Computed values

Zr_{Co} in Heusler Co2FeSi (1 out of 16) was studied in GGA-PBEsol, where its average DOS within approximately ±0.4 eV of the Fermi level equals 1.025 states/eV per atom, its near-EF spin polarization equals -61.09 %, its net spin magnetisation per cell equals 38.53 μ_B and its maximum spin magnetic moment on a single atom equals 2.747 μ_B.
Within HISS, V2Al3 (space group C2/m) is found to have an average DOS within approximately ±0.4 eV of the Fermi level of 0.239 states/eV per atom.
Pd8As2P (space group P-1) was studied in GGA-PBEsol, where its average DOS within approximately ±0.4 eV of the Fermi level equals 0.354 states/eV per atom.
Within GGA-PBEsol, a neutral Ga-on-Co antisite in FeCoGa (space group I4mm) (27-atom cell) is found to have an average DOS within approximately ±0.4 eV of the Fermi level of 0.809 states/eV per atom, a near-EF spin polarization of -40.06 %, a net spin magnetisation per cell of 27.59 μ_B and a maximum spin magnetic moment on a single atom of 2.207 μ_B.
Pd3Nb6S16Br2 (space group Cm) (dopants close together) was studied in HSE06+D3(BJ), where its average DOS within approximately ±0.4 eV of the Fermi level equals 0.167 states/eV per atom.
Within r²SCAN, Cu substituting for Si in Co2HfSi2 (space group I4/mmm) (1 in 10) is found to have an average DOS within approximately ±0.4 eV of the Fermi level of 0.492 states/eV per atom.
Mn substituting for Ti in Ti2CAs (space group R-3m) (1 in 14) was studied in HSE, where its average DOS within approximately ±0.4 eV of the Fermi level equals 0.416 states/eV per atom.
Within r²SCAN, Ni_{Cr} (site 3 of 4) in TlCr3Se5 (space group P-1) (1 out of 12) is found to have an average DOS within approximately ±0.4 eV of the Fermi level of 0.188 states/eV per atom, a near-EF spin polarization of 86.83 %, a net spin magnetisation per cell of 34 μ_B and a maximum spin magnetic moment on a single atom of 3.145 μ_B.